formula  space group  case  method  remark  result
NaLiPb2S3  Cm  -  HSE  doubtful: the cell and its end members may not have kept one structure  energy of mixing from Na2Pb2S3 and Li2Pb2S3 in the C2/m structure 17.54 meV/atom
Rb2Ag4S3  C2/m  Pb substituting for Ag (8-fold site), 12.5% Pb  r²SCAN  -  lattice constant a 18.36 Å; lattice constant b 4.254 Å; lattice constant c 12.45 Å; mean distance from the doped site to its 8 nearest neighbours 3.038 Å; change in volume per atom 4.814 %
Y4Sc3  I4/mmm  (101) surface, 3.4 Å film  vdW-DF  -  work function 2.18 eV
Ti2Ag  I4/mmm, No. 139  Cd dopant on a Ti site (Cd_Ti), 25% Cd doping  WC  -  density of states within about 0.4 eV of the Fermi level 1.022 states/eV per atom
SrMg2Pt  Cmcm  (001) surface, 16.2 Å film  v2-sregTM  -  work function 3.29 eV
TaS2 (tantalum(IV) sulfide)  R-3m, No. 166  -  optB88-vdW  -  density of states within about 0.4 eV of the Fermi level 0.481 states/eV per atom
La6P3As2Bi  C2/m, No. 12  neutral Bi self-interstitial (Bi_i), 36-atom host supercell, chemical potentials taken from the elemental phases  HSE  doubtful: it includes the strain energy of another functional's geometry  defect formation energy 2.58 eV
La8Rh3Co  R-3m, No. 166  neutral antisite Co on the Rh sublattice (Co_Rh), 24-atom supercell  r²SCAN+rVV10  doubtful: it relaxed to a cell whose proportions differ from the given one's by over 8%  density of states within about 0.4 eV of the Fermi level 0.935 states/eV per atom
CuAsSe2  Pnma  -  MACE-MPA-0+D3(BJ) (machine-learned potential)  -  lowest optical phonon at the zone centre (negative if imaginary) 23.39 cm⁻¹
W3B2  P4/mbm  (101) surface, 9.7 Å film  HSE  -  calculated band gap 0.00 eV
ZnSnGe2O7  C2, No. 5  neutral O monovacancy (V_O) (site 1 of 4), 33-atom host supercell, chemical potentials taken from the elemental phases  GGA-PBEsol  -  defect formation energy 2.92 eV
Sr2FeAuO6  R-3, No. 148  (11-20) surface, d_slab = 11.2 Å  MACE-MPA-0 (machine-learned potential)  not the ground state  surface energy 0.75 J/m2
Ta2Co2Al  P4/mbm  (100) surface, 6.8 Å film  r²SCAN  -  mean distance to the nearest neighbour 2.481 Å; distance between the film's outermost nuclei 5.362 Å; shortest distance between two atoms 2.399 Å
Nb3Ir  Pm-3n  Ge substituting for Nb, 1 in 24  r²SCAN+SOC  -  substitution energy 0.48 eV
MgZrPd2  Fm-3m  -  GGA-PBEsol  -  volume 17.0 Å³/atom
CsBr3 (cesium tribromide)  R-3m, No. 166  S dopant on a Br site (S_Br) (2-fold site), substituted fraction x = 1/24  PBEsol+D3  -  net spin moment of the cell 1 μB; largest spin moment on one atom 0.664 μB